Computed values

Compound  Symmetry  Method  Result  experimental value
orthorhombic BaNi2P3  Cmcm, No. 63  r2SCAN meta-GGA  average volume per atom 19 Å³ per atom  -
monoclinic Sc4Ni3Pt2  C2/m, No. 12  r2SCAN meta-GGA  theoretical electronic band gap 0.0 eV  -
Ti2AlB6  P6/mmm  r2SCAN meta-GGA  3d-projected local density of states at the Fermi level per eV per titanium atom 0.46; 3p-projected local density of states at the Fermi level per eV per aluminum atom 0.038; 2p-projected local density of states at the Fermi level per eV per boron atom 0.063  -
tetragonal CeYBiO2  I4mm, No. 107  r2SCAN meta-GGA  unscreened intraband plasma energy 3.82 eV; lowest unscreened intraband plasma energy over electric-field directions 0.35 eV; lowest plasmon energy 5.61 eV; solar absorptivity of the opaque material 56 %; visible light transmittance of a 10 nm film 68 %; hyperbolic window width 1.00 eV  -
cubic rubidium nickel fluoride  -  r²SCAN+U  B/G 1.79; P-wave velocity VP 5.48 km/s; transverse sound velocity 3.10 km/s; average sound speed v_avg 3.45 km/s; θD 431 K; lower limit of lattice thermal conductivity 1.1 W m-1 K-1  RbNiF3 (P63/mmc): Debye temperature = 325 K (single crystal, calorimetric, low temperature, lattice part after subtracting calculated spin-wave specific heat, ac calorimetry)
monoclinic Ca2CuTeO6  P2_1/c, No. 14  r²SCAN+U  dNN(Te–O) 1.92 Å; dNN(Cu–O) 1.94 Å; dNN(Ca–O) 2.34 Å  -
Ca2RuPdSn4  Amm2  r2SCAN meta-GGA  N(EF) including spin-orbit coupling 0.39 per eV per atom  -
Ni(NH3)4(SCN)2  C2/m  r²SCAN+rVV10  conduction-band effective mass 5.30 m_0  -
tetragonal gadolinium tantalate  I4_1/a, No. 88  r2SCAN meta-GGA  conduction-band effective mass 6.10 m_0  -
cubic Pa3PuO8  Pm-3m, No. 221  r²SCAN+U  spontaneous magnetization 0.50 T; Fermi-level spin polarization 96 %  -
monoclinic C14H15NOS  Pc, No. 7  r²SCAN+rVV10  hole mass 12° off the ab-plane normal 3.5 m_0; effective mass of holes at 12° to the a-axis 8.1 m_0; b-axis hole mass mh,b 20 m_0  -
monoclinic silver sulfite  P2_1/c, No. 14  r2SCAN meta-GGA  me* at 10° from c 0.97 m_0; electron effective mass along b 3.1 m_0; me* at 10° from the (100) plane normal 3.9 m_0  -
monoclinic Ba2Mg2Bi3  C2/m, No. 12  r²SCAN+rVV10  b-axis hole mass mh,b 0.19 m_0; hole mass 5° off the ab-plane normal 0.67 m_0; effective mass of holes at 5° to the a-axis 3.4 m_0  -
tetragonal Ca4LaGa5  P4/mmm, No. 123  r2SCAN meta-GGA  C_abs/V of a small sphere in water (400–700 nm) 21 μm²/μm³; C_abs/V of a small sphere in water (700–1350 nm) 5.5 μm²/μm³  -
LuWO4Cl  P-1  r2SCAN meta-GGA  mean atoms-in-molecules (AIM) basin volume for Lu 12.1 Å^3; mean atoms-in-molecules (AIM) basin volume for W 11.1 Å^3; mean atoms-in-molecules (AIM) basin volume for O 15.8 Å^3; mean atoms-in-molecules (AIM) basin volume for Cl 29.9 Å^3  -
cubic Ba2BiMgO6  Fm-3m, No. 225  HSE06 hybrid DFT  theoretical electronic band gap 0.0 eV  -
monoclinic nickel metasilicate  C2/c, No. 15  r²SCAN+U  second-order elastic constant C11 205 GPa; second-order elastic constant C12 102 GPa; second-order elastic constant C13 113 GPa; second-order elastic constant C22 176 GPa; second-order elastic constant C23 67.7 GPa; second-order elastic constant C33 201 GPa  -
Ca(O2)Cl2  C2/m  r²SCAN+rVV10 shifted to the HSE06 gap  n(589 nm) at 22° from c 1.51; real part of the refractive index for E ∥ b at 589 nm 1.54; RI at 589 nm (vibration direction 14° from a) 1.63  Ca(O2)Cl2 (phase not stated): refractive index = 1.545 (at 589 nm, in the basal plane)
RhIrZn4Si2  P-6m2  r2SCAN meta-GGA  reflectivity at 450 nm 43 %; reflectivity at 550 nm 40 %; reflectivity at 633 nm 46 %; reflectivity at 650 nm 46 %  -
triclinic BaAgCu2Cl6  P-1, No. 2  r²SCAN+rVV10  enthalpy of formation -1.4 eV atom⁻¹  -
monoclinic Sm3ReO8  P2_1/c, No. 14  r2SCAN meta-GGA  enthalpy of formation -3.1 eV atom⁻¹  -
CeZnSi  P-6m2  r2SCAN meta-GGA  average volume per atom 22 Å³ per atom  -
LaMo6Te8  R-3  r²SCAN+rVV10  unscreened intraband plasma energy 1.20 eV; lowest unscreened intraband plasma energy over electric-field directions 1.15 eV; lowest plasmon energy 18.01 eV; solar absorptivity of the opaque material 57 %; visible light transmittance of a 10 nm film 27 %; hyperbolic window width 0.00 eV  -
hexagonal ZrTiCS  P-6m2, No. 187  r2SCAN meta-GGA  S 3p electron count per atom (filled states) 4.6; occupied S 3p band center relative to the Fermi level -5.10 eV  -